Computed values

Compound, Symmetry, Theory, Remark, Energy of formation [eV/atom]
Hf₂N₂S, P3̄m1, DFT (r2SCAN), -, -2.1
HfIr2NiSi4, Pm, DFT (r2SCAN), -, -0.5
Hf₉Cr₄P, P6₃/mmc, DFT (PBE), -, -0.2
HfSnSiGeO8, Cm, DFT (r2SCAN), doubtful: it includes the strain energy of another functional's geometry, -2.5
AlTaCSi, R3m, DFT (PBEsol), -, -0.2
EuCa2Ge3O9, P-1, PBE+U, -, -2.7
Zn₂Ta₂O₇, C2/m, DFT (PBE), -, -2.3
In₆P₃AsSb₂, Pm, DFT (PBEsol), -, -0.1
GaAuSb, P4/nmm, MACE-MPA-0 (machine-learned potential), -, 0.0
CdSnO₂, P4mm, rVV10, -, -1.1
In₂GaAlP₄, R3m, DFT (PBEsol), -, -0.3
Ga₄PAsSb₂, Pm, PBEsol+D3(BJ), doubtful: it includes the strain energy of another functional's geometry, -0.1
Ho₂Mn₂In, C2/c, DFT (PBE), -, 0.0
HfTiSi4, Amm2, DFT (PBE), -, -0.6
TaPtTe₄, P2/m, DFT-LDA, doubtful: it includes the strain energy of another functional's geometry, -0.2
HfMoNb2N4, Pmm2, PET-MAD-S 1.6 (machine-learned potential), -, -1.3